First-principles data

We ran r2SCAN on TaGe2 (#62) (remark: doubtful: two programs disagree under PBEsol) and found that its extinction coefficient at 589 nm is 1.511.
We ran LDA+U on BaVF6 (#148) and found that its largest spin moment on one atom is 0.959 μB.
When Sn3Ge12Si (#160) is calculated with SevenNet-l3i5 (machine-learned potential), the lowest optical phonon at the zone centre (negative if imaginary) is 22.46 cm⁻¹.
We ran PBEsol+DMFT on SrRhNiBiSb (#129) ([100]–[001] shear strain: +2.25%) and found that its largest lasting moment of a d shell in the paramagnet is 0.121 μB, its largest instantaneous moment of a d shell is 1.132 μB and its mass enhancement of the quasiparticles is 1.174.